Simulation summary

pyrochlore Gd2Hf2O7 | r2SCAN, with HSE06's ε∞ | static permittivity: 34.7
cubic Lu2Ge2O7 | hybrid DFT (HSE06) | static permittivity: 18.3
Ba2YAgO3Te (P-421m, #113) | DFT (r2SCAN) | static permittivity: 18.2
YAlO3 (C2/c, #15) | DFT (r2SCAN) | static permittivity: 24.8; vs experimental value: YAlO3 (phase not stated): static permittivity = 16 (77 K, at 10 GHz)
Tl2W2O7 (P21/c, #14) | DFT (r2SCAN) | static permittivity: 27.8
CaHfTa2O8 (C2/c, #15) | hybrid DFT (HSE06) | static permittivity: 19.5
2H-WS2 (P63/mmc) | r2SCAN+rVV10 | static permittivity: 10.7
wolframite NiWO4 | r2SCAN+U, with HSE06's ε∞ | static permittivity: 14.6; vs experimental value: static permittivity = 13.6 (298 K, epsilon22 component, 5-500 kHz)
SrBe4SnO7 (P63mc, #186) | r2SCAN+rVV10 | static permittivity: 10.4
α-Sr3(PO4)2 | hybrid DFT (HSE06) | static permittivity: 18.7
CaLa2ZrO6 (P21/c) | hybrid DFT (HSE06) | static permittivity: 32.1
ZnScGaTiO6 (P-1, #2) | DFT (r2SCAN) | static permittivity: 17.5
CeThTi6O16 (Cm) | DFT (r2SCAN) | static permittivity: 43.2
LaHfTaO6 (Pna21) | hybrid DFT (HSE06) | static permittivity: 24.4
MgHfTa2O8 (C2/c, #15) | hybrid DFT (HSE06) | static permittivity: 19.2
SrSO4 (P21/c, #14) | hybrid DFT (HSE06) | static permittivity: 10.3; vs experimental value: SrSO4 (celestite, Pnma): static permittivity = 11.5 (at 1 MHz)
Lu2Sc2GaAl3O12 (P-1) | hybrid DFT (HSE06) | static permittivity: 19.1
Tl4WO5 (I4, #79) | DFT (r2SCAN) | static permittivity: 36.7
Al2HfO5 (Cmcm, #63) | HSEsol | static permittivity: 33.5
ordered YGa0.5Al0.5O3 (P21/c, #14) | DFT (r2SCAN) | static permittivity: 17.5
Sr7PtSn8O24 (P4mm, #99) | r2SCANh | static permittivity: 22.4
Zr(TeO3)2 (P41212, #92) | DFT (r2SCAN) | static permittivity: 16.0
ordered Hf0.75Zr0.25O2 (P-42m, #111) | DFT (r2SCAN) | static permittivity: 74.7
ZnSc3InGa4TiO15 (P21, #4) | DFT (r2SCAN) | static permittivity: 17.1